Computed values

Q: What does DFT (r2SCAN) give for HgK2RbF6 in P2_1/c, monoclinic?
A: The field gradient Vzz (Hg) is -20.6 ×10²¹ V/m², the field gradient's asymmetry (Hg) is 0.12, the quadrupole coupling size (Hg) is 193 MHz and the highest NQR line (Hg) is 96.7 MHz.

Q: What does DFT (r2SCAN) give for La4RhGa in C2/c?
A: The field gradient Vzz (Rh) is 16.5 ×10²¹ V/m², the field gradient's asymmetry (Rh) is 0.10, the field gradient Vzz (Ga) is 4.85 ×10²¹ V/m², the field gradient's asymmetry (Ga) is 0.43, the quadrupole coupling size (Ga) is 20.1 MHz and the highest NQR line (Ga) is 10.3 MHz.

Q: What does DFT (r2SCAN) give for Ir2Ru in P-3m1, trigonal?
A: The field gradient Vzz (Ru) is -0.35 ×10²¹ V/m², the quadrupole coupling size (Ru) is 3.90 MHz, the highest NQR line (Ru) is 1.17 MHz, the field gradient Vzz (Ir) is 1.42 ×10²¹ V/m² and the field gradient's asymmetry (Ir) is 0.00.

Task: estimate the r²SCAN+rVV10 result for KHgI3 in Pna21.
Answer: field gradient Vzz (Hg) 39.9 ×10²¹ V/m² and field gradient's asymmetry (Hg) 0.08

Task: estimate the DFT (r2SCAN) result for Ir2Ca3As4 in C2/m, monoclinic.
Answer: field gradient Vzz (Ir) 7.12 ×10²¹ V/m², field gradient's asymmetry (Ir) 0.70, quadrupole coupling size (Ir) 140 MHz and highest NQR line (Ir) 75.6 MHz

Q: What does DFT (r2SCAN) give for Zr3PtC in Imma?
A: The field gradient Vzz (Pt) is -10.7 ×10²¹ V/m² and the field gradient's asymmetry (Pt) is 0.18.

Q: What does r²SCAN+rVV10 give for Sn4AuTe5 in I4/mmm, tetragonal?
A: The field gradient Vzz (Au) is -4.12 ×10²¹ V/m², the field gradient's asymmetry (Au) is 0.00, the quadrupole coupling size (Au) is 54.5 MHz and the highest NQR line (Au) is 27.3 MHz.

Task: estimate the DFT (r2SCAN) result for AgIrCs2H6 in P-3m1, trigonal.
Answer: field gradient Vzz (Ir) 8.79 ×10²¹ V/m² and field gradient's asymmetry (Ir) 0.00